Simulation summary

With GGA-PBEsol, we obtain for a neutral Rb vacancy (12-fold site) in Rb3CrH6 (space group Fm-3m) (40-atom cell) a mean outward shift of the defect site's first shell of neighbours of 0.213 Å and a largest shift of a host atom of 0.276 Å.
Calculations on a neutral arsenic vacancy defect (Vac(As)) in Hf₂AsP (space group R3m) (52-atom simulation cell) with r²SCAN yield a mean outward shift of the defect site's first shell of neighbours of 0.058 Å and a largest shift of a host atom of 0.154 Å.
Calculations on a neutral antimony vacancy defect (Vac(Sb)) in GeSb₂Te₄ (space group R3̄m) (28-atom simulation cell) with r²SCAN yield a mean outward shift of the defect site's first shell of neighbours of -0.152 Å and a largest shift of a host atom of 0.273 Å.
With r²SCAN, we obtain for a neutral potassium vacancy defect (Vac(K)) (site 1 of 2) in BiYK₂S₄ (space group P2/m) (32-atom simulation cell) a mean outward shift of the defect site's first shell of neighbours of 0.048 Å and a largest shift of a host atom of 0.096 Å.
Calculations on a neutral Br-on-Nb antisite in Fr2NbSeBr5 (space group I4mm) (36-atom cell) with r²SCAN yield a mean outward shift of the defect site's first shell of neighbours of 0.103 Å and a largest shift of a host atom of 0.124 Å.
Calculations on a neutral Pd vacancy in BaLaPd2Sb2 (space group P-3m1) (24-atom cell) with r²SCAN yield a mean outward shift of the defect site's first shell of neighbours of -0.005 Å and a largest shift of a host atom of 0.030 Å.
Calculations on a neutral oxygen vacancy defect (Vac(O)) (next to 1 Nb and 1 Sc) in Nb₃ScBa₄O₁₂ (space group Im3̄m) (40-atom simulation cell) with r²SCAN yield a mean outward shift of the defect site's first shell of neighbours of 0.023 Å and a largest shift of a host atom of 0.042 Å.
Calculations on a neutral calcium vacancy defect (Vac(Ca)) in SnCaAs₂O₈ (space group C2/m) (48-atom simulation cell) with HSE06 yield a mean outward shift of the defect site's first shell of neighbours of 0.142 Å and a largest shift of a host atom of 0.250 Å.
Calculations on a neutral oxygen vacancy defect (Vac(O)) in TiSnBa₂O₆ (space group Fm3̄m) (40-atom simulation cell) with r²SCAN yield a mean outward shift of the defect site's first shell of neighbours of -0.040 Å and a largest shift of a host atom of 0.312 Å.
Calculations on a neutral Pt-on-Co antisite in Co2PtCu12Al (space group C2/m) (32-atom cell) with GGA-PBEsol yield a mean outward shift of the defect site's first shell of neighbours of 0.049 Å and a largest shift of a host atom of 0.062 Å.
Calculations on a neutral germanium vacancy defect (Vac(Ge)) (site 5 of 5) in Ge₁₃Si (space group R3) (42-atom simulation cell) with r²SCAN yield a mean outward shift of the defect site's first shell of neighbours of -0.313 Å and a largest shift of a host atom of 0.367 Å.
Calculations on a neutral silver-on-strontium antisite defect (Ag(Sr)) in AgSrBaSb (space group F4̄3m) (32-atom simulation cell) with r²SCAN yield a mean outward shift of the defect site's first shell of neighbours of 0.053 Å and a largest shift of a host atom of 0.323 Å.
Calculations on a neutral S vacancy in SrCaSSe (space group R3m) (28-atom cell) with HSE06 yield a mean outward shift of the defect site's first shell of neighbours of 0.012 Å and a largest shift of a host atom of 0.028 Å.
With r²SCAN, we obtain for a neutral nickel vacancy defect (Vac(Ni)) (next to 6 Cu and 6 Ni) in Cu₄AgNi₃ (space group Pmm2) (32-atom simulation cell) a mean outward shift of the defect site's first shell of neighbours of -0.023 Å and a largest shift of a host atom of 0.053 Å.
With r²SCAN, we obtain for a neutral aluminum-on-nickel antisite defect (Al(Ni)) in Al₁₂Ni (space group Im3̄) (52-atom simulation cell) a mean outward shift of the defect site's first shell of neighbours of 0.056 Å and a largest shift of a host atom of 0.056 Å.
With r²SCAN, we obtain for a neutral iron-on-titanium antisite defect (Fe(Ti)) (13-fold site) in AlFe₂Ti₃ (space group P4/mmm) (24-atom simulation cell) a mean outward shift of the defect site's first shell of neighbours of -0.051 Å and a largest shift of a host atom of 0.115 Å.
With r²SCAN, we obtain for a neutral Pd vacancy in BaPd2Al (space group R-3m) (52-atom cell) a mean outward shift of the defect site's first shell of neighbours of -0.040 Å and a largest shift of a host atom of 0.172 Å.
With r²SCAN, we obtain for a neutral bismuth vacancy defect (Vac(Bi)) (7-fold site) in graţianite (Bi₂MnS₄) (28-atom simulation cell) (remark: not the ground state) a mean outward shift of the defect site's first shell of neighbours of 0.122 Å and a largest shift of a host atom of 0.360 Å.
Calculations on a neutral aluminum vacancy defect (Vac(Al)) (next to 8 Al and 2 Fe) in Al₁₁FeLa (space group P1̄) (26-atom simulation cell) with r²SCAN yield a mean outward shift of the defect site's first shell of neighbours of -0.079 Å and a largest shift of a host atom of 0.220 Å.
Calculations on a neutral gallium vacancy defect (Vac(Ga)) (site 2 of 3) in Ga₂InP₃ (space group P2) (24-atom simulation cell) with r²SCAN yield a mean outward shift of the defect site's first shell of neighbours of -0.094 Å and a largest shift of a host atom of 0.228 Å.
Calculations on a neutral platinum vacancy defect (Vac(Pt)) in Ni₃PtCo₂ (space group C2/m) (36-atom simulation cell) with GGA-PBEsol yield a mean outward shift of the defect site's first shell of neighbours of -0.065 Å and a largest shift of a host atom of 0.079 Å.
With r²SCAN, we obtain for a neutral zirconium-on-hafnium antisite defect (Zr(Hf)) in Zr₃Hf₂YN₆ (space group P1̄) (36-atom simulation cell) a mean outward shift of the defect site's first shell of neighbours of 0.044 Å and a largest shift of a host atom of 0.053 Å.
With GGA-PBEsol, we obtain for a neutral Co vacancy (next to 12 Co) in FeCo3 (space group R-3m) (36-atom cell) a mean outward shift of the defect site's first shell of neighbours of -0.023 Å and a largest shift of a host atom of 0.043 Å.
Calculations on a neutral silicon vacancy defect (Va(Si)) (next to 5 Si, 3 Ti and 2 V) in V₂TiSi₆ (space group C222) (36-atom simulation cell) with r²SCAN yield a mean outward shift of the defect site's first shell of neighbours of -0.006 Å and a largest shift of a host atom of 0.083 Å.
With r²SCAN, we obtain for a neutral yttrium vacancy defect (Vac(Y)) in Co₂YSi₂ (space group I4/mmm) (25-atom simulation cell) a mean outward shift of the defect site's first shell of neighbours of -0.006 Å and a largest shift of a host atom of 0.050 Å.
With r²SCAN, we obtain for a neutral ytterbium vacancy defect (Vac(Yb)) in rock-salt YbP (32-atom simulation cell) a mean outward shift of the defect site's first shell of neighbours of 0.086 Å and a largest shift of a host atom of 0.086 Å.
Calculations on a neutral aluminum-on-gallium antisite defect (Al(Ga)) (site 1 of 2) in AlGa₂P₃ (space group Cc) (48-atom simulation cell) with r²SCAN yield a mean outward shift of the defect site's first shell of neighbours of 0.002 Å and a largest shift of a host atom of 0.004 Å.
Calculations on a neutral tungsten vacancy defect (Vac(W)) (next to 1 Mo, 3 Nb and 4 W) in Mo₂W₃Nb₂ (space group R3̄m) (28-atom simulation cell) with r²SCAN yield a mean outward shift of the defect site's first shell of neighbours of -0.032 Å and a largest shift of a host atom of 0.109 Å.
With GGA-PBEsol, we obtain for a neutral nitrogen vacancy defect (Vac(N)) in U₂SbN₂ (space group I4/mmm) (25-atom simulation cell) a mean outward shift of the defect site's first shell of neighbours of 0.081 Å and a largest shift of a host atom of 0.086 Å.
With r²SCAN, we obtain for a neutral silver vacancy defect (Vac(Ag)) (site 2 of 5) in Al₃InAg₁₂ (space group P4/mmm) (32-atom simulation cell) a mean outward shift of the defect site's first shell of neighbours of -0.047 Å and a largest shift of a host atom of 0.078 Å.
Calculations on a neutral Ta vacancy (site 2 of 2) in Ta3PbS6 (space group P63/mcm) (40-atom cell) with r²SCAN yield a mean outward shift of the defect site's first shell of neighbours of 0.059 Å and a largest shift of a host atom of 0.093 Å.
With r²SCAN, we obtain for a neutral antimony vacancy defect (Vac(Sb)) (site 1 of 4) in AlGa₄InSb₆ (space group Cm) (36-atom simulation cell) a mean outward shift of the defect site's first shell of neighbours of -0.243 Å and a largest shift of a host atom of 0.947 Å.